DFT results

With HSE06, we obtain for N on O's site next to Zn on Al's site in α-Al2O3 (R-3c) (charge +1, spin 1/2, about C1 symmetry, nucleus: O with 1 N at 1.42 Å, 1 Zn at 1.97 Å and 2 Al at 1.99 to 2.16 Å, 1.42 Å from the atom with the most spin) (remark: this charge is never the stable one) a p-orbital spin population in the atom's PAW sphere of 0.090 electrons.
Calculations on Ta_Zr-Sc_Zr in baddeleyite (zirconia) (charge +1, spin 1/2, about C1 symmetry, nucleus: O with 1 Sc at 2.14 Å and 2 Zr at 2.20 to 2.26 Å, with the most spin) with HSE06 yield a p-orbital spin population in the atom's PAW sphere of 0.667 electrons.
Calculations on Va_O-La_Hf in o-hafnium oxide (Pca21) (charge 0, spin 1/2, on the O site with 3 Hf at a mean 2.10 Å, about C1 symmetry, nucleus: O with 3 Hf at 2.03 to 2.24 Å, 4.01 Å from the atom with the most spin) with HSE06 (remark: the electron may be partly the host's own) yield a p-orbital spin population in the atom's PAW sphere of 0.007 electrons.
Calculations on Sn_Ga-Fe_Ga in monoclinic gallium oxide (charge +1, spin 5/2, on the Ga site with 6 O at a mean 2.00 Å and the Ga site with 6 O at a mean 2.00 Å, about C1 symmetry, nucleus: O with 2 Ga at 1.89 to 2.13 Å, 1 Sn at 2.09 Å and 1 Fe at 2.10 Å, 2.1 Å from the atom with the most spin) with HSE06 yield a p-orbital spin population in the atom's PAW sphere of 0.055 electrons.